Within PBE+D3(BJ), NbWS2Se2 (space group Pm) is found to have a lattice constant a of 5.714 Å, a lattice constant b of 3.300 Å, a lattice constant c of 6.378 Å, a density of 7.244 g/cm³, a mean distance to the nearest neighbour of 2.457 Å and a β of the conventional cell of 108.1 °.

Within DFT-PBEsol, SnGe5Se6 (space group Pm) is found to have a lattice constant a of 4.030 Å, a lattice constant b of 11.93 Å and a lattice constant c of 5.687 Å.

Within DFT-r2SCAN, an ultrathin sheet of ordered Zr₀.₇₅Hf₀.₂₅Se₂ is found to have a lattice constant a of 3.799 Å, a lattice constant b of 10.64 Å and a height between the outermost atoms of 6.064 Å.

Within DFT-PBE, substitutional Sb on the Te site (Sb_Te) (site 3 of 3) in Te₅Se (space group P2, #3) (1/20 substitution) is found to have a lattice constant a of 5.770 Å, a lattice constant b of 4.533 Å, a lattice constant c of 7.623 Å, a mean distance from the doped site to its 2 nearest neighbours of 2.918 Å and a change in volume per atom of -0.899 %.